TiTaAlN in P-6m2 / r2SCAN / ab-plane electron-phonon resistivity at 300 K: 20.11 μΩ·cm / e-ph resistivity at 300 K (I ∥ c): 72.49 μΩ·cm / electron-phonon coupling constant λ: 0.382 / electronic mean free path ℓ at 300 K: 5.921 nm
Ba2Al7Sn in P-4m2, using the Ba2Al7Ge cell parameters / PBEsol / ab-plane electron-phonon resistivity at 300 K: 13.07 μΩ·cm / e-ph resistivity at 300 K (I ∥ c): 84.81 μΩ·cm / electron-phonon coupling constant λ: 0.291 / electronic mean free path ℓ at 300 K: 12.16 nm
Nb4GaC2P in P-6m2 / r2SCAN / ab-plane electron-phonon resistivity at 300 K: 19.09 μΩ·cm / e-ph resistivity at 300 K (I ∥ c): 65.48 μΩ·cm / electron-phonon coupling constant λ: 0.434 / electronic mean free path ℓ at 300 K: 6.256 nm
Y4Sc in I4/m, on the lattice of La4Sc / r2SCAN / ab-plane electron-phonon resistivity at 300 K: 103.9 μΩ·cm / e-ph resistivity at 300 K (I ∥ c): 82.14 μΩ·cm / electron-phonon coupling constant λ: 0.772 / electronic mean free path ℓ at 300 K: 1.562 nm
BaIrGe3 in I4mm / PBEsol / ab-plane electron-phonon resistivity at 300 K: 28.04 μΩ·cm / e-ph resistivity at 300 K (I ∥ c): 19.94 μΩ·cm / electron-phonon coupling constant λ: 0.331 / electronic mean free path ℓ at 300 K: 9.442 nm
Hf2WSb in P4/mmm / r2SCAN / ab-plane electron-phonon resistivity at 300 K: 45.37 μΩ·cm / e-ph resistivity at 300 K (I ∥ c): 22.18 μΩ·cm / electron-phonon coupling constant λ: 0.550 / electronic mean free path ℓ at 300 K: 3.905 nm
Hf2TiNbN4 in P3m1 / r2SCAN / ab-plane electron-phonon resistivity at 300 K: 157.6 μΩ·cm / e-ph resistivity at 300 K (I ∥ c): 26.29 μΩ·cm / electron-phonon coupling constant λ: 0.787 / electronic mean free path ℓ at 300 K: 3.018 nm
Ti4LiAg in P4/mmm / r2SCAN / ab-plane electron-phonon resistivity at 300 K: 46.86 μΩ·cm / e-ph resistivity at 300 K (I ∥ c): 33.58 μΩ·cm / electron-phonon coupling constant λ: 0.322 / electronic mean free path ℓ at 300 K: 6.421 nm
ZrTi2Ru3 in P4/mmm / r2SCAN / ab-plane electron-phonon resistivity at 300 K: 6.746 μΩ·cm / e-ph resistivity at 300 K (I ∥ c): 7.687 μΩ·cm / electron-phonon coupling constant λ: 0.153 / electronic mean free path ℓ at 300 K: 29.71 nm
Hf4GaP in I422 / r2SCAN / ab-plane electron-phonon resistivity at 300 K: 41.66 μΩ·cm / e-ph resistivity at 300 K (I ∥ c): 20.01 μΩ·cm / electron-phonon coupling constant λ: 0.307 / electronic mean free path ℓ at 300 K: 7.953 nm
BaN2 in I4/mmm / r2SCAN / ab-plane electron-phonon resistivity at 300 K: 21.61 μΩ·cm / e-ph resistivity at 300 K (I ∥ c): 10.10 μΩ·cm / electron-phonon coupling constant λ: 0.333 / electronic mean free path ℓ at 300 K: 7.786 nm
Sc3GeTe2 in P-3m1 / r2SCAN / ab-plane electron-phonon resistivity at 300 K: 32.53 μΩ·cm / e-ph resistivity at 300 K (I ∥ c): 30.74 μΩ·cm / electron-phonon coupling constant λ: 0.275 / electronic mean free path ℓ at 300 K: 7.019 nm